Crystal  Symmetry  System  Theory  Result  experiment
Ca2RhAu  Fm-3m  -  r2SCAN meta-GGA  E_f -0.55 eV per atom  -
RbAgTa2O6  R3  -  r2SCAN meta-GGA  E_f -2.52 eV per atom  -
B2 RhBe  -  -  GGA-PBE  ρ_calc 8.65 g/cm³; cohesive energy per atom 5.33 eV per atom; D(E_F) 0.70 per eV per atom  density 9.036 g/cm³ (X-ray density)
K3Cu3PN  R3m  -  HSEsol  volume per atom 20.9 A^3/atom  -
SnGeS2  P21/c  -  r2SCAN+rVV10  ρ_calc 4.64 g/cm³; E_hull (compound itself excluded from the hull) 17 meV/atom; cohesive energy per atom 3.82 eV per atom  -
inverse perovskite Ba3PbO  -  -  GGA-PBE  calculated E_gap 0.00 eV  -
MnSbO3F  Cc  -  r2SCAN+U  largest site-resolved magnetic moment 4.05 μ_B; spontaneous magnetization 0.00 T; absolute value of the spin polarization at E_F 0.0 %; magnetic energy difference ΔE = E_other − E_FM (lowest-energy other order) -13.8 meV per magnetic atom  -
NaZn4As3  R-3m  -  r2SCAN+rVV10  bulk modulus 52 GPa  -
LiN  Pmmm  -  r2SCAN meta-GGA  calculated E_gap 0.00 eV  -
YCu2O4  I41/a  double counting: fixed, kelvin: 600  PBEsol+DMFT at 600 K with a fixed double counting  DMFT magnetic-ion character of the band-edge states (lesser of the two edge values, 0 if there is no gap or a broad band defines it) 0.0 %  -
Fe3CrO6  Cc  -  r2SCAN+U  largest site-resolved magnetic moment 3.86 μ_B; spontaneous magnetization 0.00 T; magnetic energy difference ΔE = E_other − E_FM (lowest-energy other order) -165.2 meV per magnetic atom  -
CrTiCl3F3  C2/c  -  r2SCAN+U  ρ_calc 2.50 g/cm³  -
Ra2HgWO6  Fm-3m  -  DD-r2SCANH with spin-orbit coupling  excess of the smallest direct bandgap over the fundamental bandgap at the DD-r2SCANH level 0.75 eV  -
Ta2NiSi2  C2/m  -  r2SCAN meta-GGA  volume per atom 14.0 A^3/atom  -
Zr2Ir7Te  I4/mmm  -  GGA-PBE  E_f -0.61 eV per atom  -
Cs2SrCaBi2  Pmc21  -  HSE06 hybrid DFT  calculated E_gap 1.60 eV  -